Calculated properties

- GdCo5 (P6/mmm): DFT (PBE) DOS within ~0.2 eV of E_F 1.667 states/eV per atom, near-E_F spin polarization -78.50 %, maximum spin magnetic moment on a single atom 6.634 μ_B
- Pt4AgCuIn2 (P4/mmm, tetragonal): PW91 DOS within ~0.2 eV of E_F 0.239 states/eV per atom
- HfTiVN3 (P3m1, trigonal), +0.8% biaxial strain in the (10-10) plane: DFT (PBEsol) DOS within ~0.2 eV of E_F 0.484 states/eV per atom, elastic strain energy 2.107 meV atom⁻¹, ⟨σ_∥⟩ (tension positive) 4.460 GPa
- Na2NiCoAs2 (P-4m2, tetragonal), -2.25% biaxial strain in the (110) plane: DFT (PBE) DOS within ~0.2 eV of E_F 0.694 states/eV per atom, near-E_F spin polarization -3.51 %, maximum spin magnetic moment on a single atom 1.067 μ_B, elastic strain energy 6.136 meV atom⁻¹, ⟨σ_∥⟩ (tension positive) -2.338 GPa